Q: What does rev-vdW-DF2 give for CH3NH on Si-terminated tetragonal MoSi2(112) (remark: this method missed its lab check)?
A: The formation energy w.r.t. CH4(g) + NH3(g) + H2(g) is -0.15 eV.

Task: estimate the r2SCAN+rVV10 on rescaled rev-vdW-DF2 geometries result for substitutional Cl at the Si site 0.4 Å below the Sc-terminated ScSi(010) surface (axes c < a < b, Cl relaxes off the site) (remark: the same calculation in rev-vdW-DF2 missed its lab check on pure metals; reference state: run without spin, though it may be magnetic).
Answer: seg. energy (ref. like site at depth 5.4 Å, negative favors this site) -2.16 eV

Task: estimate the PBEsol ΔSCF on r2SCAN+rVV10 geometries result for a C atom (bonded to H, 2 C and Mg; one of 7 alike) of intact adsorbed MgCp2 on NH2/H-terminated Si(100)-(2×1) (one of each per dimer, all NH2 on the same side of the dimer row) (coverage 0.85 × 10¹⁴ cm⁻²) (remark: not checked against measurements; partly dissociated, with a bond stretched by over 18%).
Answer: C 1s XPS chemical shift vs. C bonded to H, 2 C and Mg in gaseous Cp2Mg -2.36 eV

Task: estimate the B2GP-PLYP-D3(BJ)//ωB97X-D3(BJ) result for the gas-phase dissociative ionization e⁻ + Nb(NtBu)(OH)2 → Nb(NtBu)(OH) + OH⁺ + 2 e⁻ (remark: not checked against measurements; a ground state's spin is unsure).
Answer: thermochemical threshold at 0 K 18.34 eV

Task: estimate the r2SCAN+rVV10 result for Zn/Si co-substituted wurtzite AlN with cation-site fractions of 25% Zn and 25% Si (no applied stress, one SQS realization with cell contents Al24Zn12Si12N48).
Answer: longitudinal wave velocity along the c axis at constant electric displacement 10.06 km s⁻¹

Q: What does LAK on r2SCAN geometries give for an O atom (bonded to 2 In and 2 Zn; 3.14 Å from the defect) at an O vacancy (charge 0; the missing O was bonded to 2 In and 2 Zn; nearest metals In at 2.0 Å, In at 2.2 Å, Zn at 2.6 Å, Zn at 3.1 Å and In at 3.7 Å) in amorphous In-Ga-Zn-O (In:Ga:Zn = 2:1:2) (remark: such values missed their lab check; a learned potential made the glass; it may ionize in a larger cell)?
A: The ¹⁷O NMR quadrupolar coupling parameter C_Q is 2.05 MHz.

Task: estimate the harmonic transition-state theory on optB88-vdW//rev-vdW-DF2 result for the reaction Ti(N(CH3)2)2* + H* → Ti(N(CH3)2)* + HN(CH3)2* on Al-terminated Al3Ti(110) (remark: the same calculation in rev-vdW-DF2 missed its lab check on barriers; the saddle is only one stage's, and another may be higher; DFT didn't follow the whole path).
Answer: log10 of the forward reaction rate per site in s⁻¹ at unit coverages and 200 °C -3.2, log10 of the forward reaction rate per site in s⁻¹ at unit coverages and 300 °C -0.2 and log10 of the forward reaction rate per site in s⁻¹ at unit coverages and 400 °C 2.0

Task: estimate the r2SCAN-D4/SMD//B3LYP-D4 result for the aqueous cleavage of the Si-N bond of SiF2-NH in the ring SiF2NH(SiH2NH)2 (a cluster model of silicon nitride) by OH⁻ (3 further explicit waters, etchant at 1 mol/L, an alternative to the lowest path found, associative path) (remark: this method missed its lab check; ωB97M-V's Si-N barriers are far below those from measured etch rates).
Answer: Gibbs free energy of activation ΔG‡ at 25 °C for the greatest climb from the reactants or any previously reached minimum 49.4 kJ/mol

Q: What does DFT-r2SCAN give for interfacial Ti at coincident Cu(111)/w-AlN(000-1) (N-terminated) (0.72 nm² of interface per solute atom, surface cell ratio 13:9, relative rotation 13.9°, residual AlN strain -2.2% / -2.2%) (remark: not checked against measurements; an idealized interface, with no sites tried inside the AlN; the fracture surfaces are metastable; the conductor would break within itself first)?
A: The surface segregation energy, substitutional solute in bulk Cu to the Cu fracture surface, negative if bound is -0.50 eV.

Task: estimate the DFT (LDA) result for Y-substituted wurtzite Al0.75Sc0.25N (12.5% cation-site substitution) (no applied stress, one SQS realization with cell contents Al30Sc12Y6N48).
Answer: longitudinal wave velocity along the c axis at constant electric displacement 8.16 km s⁻¹

Q: What does PBE0-D3(BJ)//ωB97X-D3(BJ) give for the gas-phase dissociative ionization e⁻ + HfMeF3 → HfMeF2⁺ + F + 2 e⁻ (remark: not checked against measurements)?
A: The thermochemical threshold at 0 K is 14.24 eV.

Q: What does r2SCAN+rVV10 give for a Pca2_1 ZrO2 (111) slab in vacuum (10 cation layers) (polar c axis, bare surfaces) (remark: not checked against measurements)?
A: The average Bader charge on the cations of cation plane 1, counting from the surface with positive polarization charge is 2.64 e, the average Bader charge on the cations of cation plane 2, counting from the surface with positive polarization charge is 2.68 e, the average Bader charge on the cations of cation plane 3, counting from the surface with positive polarization charge is 2.68 e, the average Bader charge on the cations of cation plane 4, counting from the surface with positive polarization charge is 2.68 e, the average Bader charge on the cations of cation plane 5, counting from the surface with positive polarization charge is 2.68 e and the average Bader charge on the cations of cation plane 6, counting from the surface with positive polarization charge is 2.68 e.

Q: What does r2SCAN+rVV10 give for t-HfO2:Mg (P42/nmc) with 3.12% Mg on the cation sublattice and 1.56% charge-compensating V_O on the O sublattice (on a (111) polar-phase template at -2% epitaxial strain, in its own energetically favored orientation, one Hf31MgO63 quasirandom configuration) (remark: the tetragonal cell is distorted, and is tetragonal only on average)?
A: The Mg effective coordination number is 4.9, the average bond length of Mg is 2.054 angstrom, the Hf effective coordination number is 6.6, the average bond length of Hf is 2.126 angstrom, the O effective coordination number is 3.4 and the average bond length of O is 2.126 angstrom.

Task: estimate the HSE06 on r2SCAN geometries result for a Zn atom (bonded to 4 O; 3.64 Å from the defect) at an O vacancy holding two H (charge 0; as two H on metals; the missing O was bonded to 4 In; nearest metals In at 1.9 Å, In at 2.2 Å, In at 2.4 Å, In at 2.4 Å and Ga at 3.4 Å) in amorphous In-Ga-Zn-O (In:Ga:Zn = 3:1:2) (remark: such values missed their lab check; a learned potential made the glass).
Answer: ⁶⁷Zn C_Q 26.2 MHz

Q: What does HSE06 on r2SCAN+rVV10 geometries give for h-BN-like AlN with 16.7% Y substitution on the cation sublattice, layers constrained to be planar (in-plane cell vectors of the wurtzite phase's (0001) plane scaled by -1% biaxial strain, one special quasi-random Al40Y8N48 cell) (remark: not checked against measurements)?
A: The highest occupied eigenvalue with the wurtzite film's set to zero (anion alignment) is 1.06 eV and the conduction-band edge referenced to that of the wurtzite film, with anion-site alignment is -0.18 eV.

Task: estimate the ωB97X-D3(BJ) result for the reactant complex of the gas-phase ligand exchange Co(CH2CHCH2)(CO)3 + Al(CH3)2Cl → CoCl(CO)3 + Al(CH2CHCH2)(CH3)2 (singlet).
Answer: Co–C distance (bond broken in the reaction) 2.02 angstrom, MBO of the Co–C bond that breaks in the reaction 1.94, Al–Cl distance (bond broken in the reaction) 2.16 angstrom, MBO of the Al–Cl bond that breaks in the reaction 1.01, separation of the cobalt and chlorine atoms between which the reaction forms a bond 3.80 angstrom and Co–Cl Mayer BO (bond made in the reaction) 0.00

Q: What does r2SCAN + transition-state theory with r2SCAN vibrations give for AuAl intermetallic (space group P2_1/m) (Au-rich by 0.2 at.%, β = 92°) (remark: this method missed its lab check on diffusion in compounds; a lower path may exist)?
A: The Arrhenius activation energy at 300 °C of the net-transport (not tracer) diffusivity of Al (across (100)) is 1.13 eV, the log10 of the net-transport (not tracer) diffusivity of Al in cm²/s at 100 °C (across (100)) is -17.5, the log10 of the net-transport (not tracer) diffusivity of Al in cm²/s at 300 °C (across (100)) is -12.2, the log10 of the net-transport (not tracer) diffusivity of Al in cm²/s at 400 °C (across (100)) is -10.7, the Arrhenius prefactor of the aluminum net-transport diffusion coefficient perpendicular to (100) is 0.006 cm²/s and the activation volume of the net-transport (not tracer) diffusivity of Al (across (100)) is 0.80 atomic volumes.

Task: estimate the DFT-r2SCAN result for C(i) in 4H-SiC (4H polytype, charge -1, Cs symmetry, local vibrational mode: the 2nd highest of 4).
Answer: harmonic isotopic shift Δν relative to ¹²C on ¹³C labeling of the defect's C atom -32.6 1/cm

Q: What does DFT (LDA) give for perovskite (CaTiO3)_8 containing 5 substitutional Hf at Ti positions (single quasirandom supercell with P1 symmetry at zero stress, pseudocubic axes a, b, c from shortest to longest) (remark: not checked against measurements; includes local shifts around the defects)?
A: The average polar shift of Ti in the a direction is 0.066 angstrom, the average polar displacement of Ti along b is 0.000 angstrom and the average polar displacement of Ti along c is 0.065 angstrom.

Q: What does DFT-r2SCAN give for O interstitial solute at the Sigma 5 (210) symmetric tilt grain boundary with tilt axis [001] in CsCl-type NiAl (solute concentration at the boundary of 1 atom/0.73 nm²) (remark: not checked against measurements; the host has moments that may be an artifact)?
A: The Rice-Wang embrittlement energy per solute atom, signed negative for embrittlers and positive for cohesion enhancers, solute not redistributed after cleavage is -0.82 eV, the change in ideal work of separation per area, solute remaining where cleavage leaves it is -0.18 J/m² and the free-surface segregation energy from an interstitial site in bulk NiAl (negative if bound), solute left where the cleavage finds it is -3.04 eV.

Task: estimate the LDA on r2SCAN+rVV10 geometries result for a substrate-free HfO2 film 5 cation layers thick, cut parallel to the (111) plane of the cubic Fm-3m crystal (at -1.5% biaxial strain, bare, held to its symmetry) (remark: not checked against measurements; keeps its phase only while its symmetry is held).
Answer: surface energy (mean of both faces, relative to the equally strained crystal) 1.16 J/m², total energy referenced to the zero-strain bulk monoclinic phase (space group P21/c) 475.2 meV per cation and absolute vacuum-level difference between the two surfaces 0.00 eV

Task: estimate the r2SCAN+rVV10 result for vacancy-compensated Sc-doped Pca2₁ Hf0.5Zr0.5O2, Sc on 6.25% of cation sites and vacancies on 1.56% of O sites (on a (111) polar-phase template at +2% epitaxial strain, in its own energetically favored orientation, one Hf15Zr15Sc2O63 quasirandom configuration) (remark: not checked against measurements).
Answer: relative energy with respect to the ferroelectric Pca2_1 film 0.0 meV per formula unit

Task: estimate the r2SCAN+rVV10 on r2SCAN geometries result for an added La atom in a-SiOCN (11% H) (averaged over the lowest-energy site in each cell) (remark: not checked against measurements; the glass is a bond-switching model).
Answer: transition level (3+/1+) above Ev 0.87 eV

Q: What does DFT-HSE06 give for B(i) in rhombohedral Sb2Te3 (space group R-3m) (chemical potentials referenced to the elemental phases) (remark: an unsure finite-size correction; a lower state may be missing; not checked against measurements)?
A: The formation energy with the Fermi level at midgap is 2.19 eV, the lowest-formation-energy charge state at midgap is 1 e, the formation energy at the VBM for charge state +3 is 1.80 eV and the formation energy at the VBM for charge state +1 is 1.97 eV.